Within BEEF-vdW, SrCa2YTe4 (P2/m, #10) is found to have an average volume per atom of 33.5 Å³ per atom.

kesterite copper zinc germanium sulfide (I-4, #82) (-3% uniaxial strain along [110]) was studied in PBEsol, where its average volume per atom equals 18.1 Å³ per atom.

KNaMgCdBi2 (Pmm2) was studied in PBEsol, where its average volume per atom equals 30.9 Å³ per atom.

LuAg4 (I4/m) was studied in r²SCAN, where its C33 equals 118.5 GPa, its C44 equals 56.54 GPa, its polycrystalline Poisson's ratio ν (Hill average) equals 0.345, its longitudinal wave velocity of the polycrystalline aggregate equals 3.636 km s⁻¹, its aggregate shear-wave velocity VS equals 1.768 km s⁻¹ and its Debye temperature (elastic) equals 223.2 K.

Within PBEsol, CeCoSb2 (P4/nmm, #129) (-0.8% biaxial strain in the (110) plane) is found to have an average volume per atom of 21.5 Å³ per atom.

RuCuAl4 (C2/m, #12) was studied in BEEF-vdW, where its formation energy equals -0.37 eV per atom.

Within r²SCAN, calcite-type nickel carbonate (+1% uniaxial strain along [1-100]) (remark: not the ground state; doubtful) is found to have an average electron effective mass of 2.98 m_0.

Na3CrH6 (C2/m, #12) (-1.5% biaxial strain in the (001) plane, other dimensions held) was studied in PBEsol, where its maximum local spin moment equals 2.635 μ_B, its 50th-percentile optical transition energy equals 6.063 eV, its strain energy Es equals 1.799 meV atom⁻¹ and its mean biaxial stress (tension positive) equals -1.288 GPa.

Zn6S5Te (R3, #146) was studied in Stillinger-Weber (force field) (remark: without LO-TO splitting), where its ω_max(Γ) equals 454 cm⁻¹.

Pb4CdS3Se2 (I4/mmm, #139) was studied in PBEsol, where its average volume per atom equals 25.9 Å³ per atom.

Mo2ZnO4 (Fd-3m, #227) was studied in PBEsol+DMFT, where its largest screened d-shell local moment in the paramagnetic phase equals 0.467 μ_B and its max. instantaneous d moment equals 1.786 μ_B.

Within HLE17, NbV5 (P-3m1) (+2% uniaxial strain along [0001], other dimensions held) is found to have a DOS near EF (about ±0.2 eV) of 2.013 states/eV per atom.

Within PBEsol, Co5PdNi2 (R3m) (at 15 GPa) is found to have a DOS near EF (about ±0.2 eV) of 1.136 states/eV per atom, a near-EF spin polarization of -70.52 % and a maximum local spin moment of 1.722 μ_B.

Within r2SCAN+D3(BJ), TiSn2S2Te2Se2 (C2/m, #12) (-1% biaxial strain in the (100) plane) is found to have an average volume per atom of 26.3 Å³ per atom.

Within HSE06, TiSn3O8 (Immm, #71) (remark: doubtful) is found to have an average electron effective mass of 0.43 m_0.

Within PBEsol+D3(BJ), gold monosulfide (AuS) (P21/c, #14) is found to have a formation energy of -0.08 eV per atom.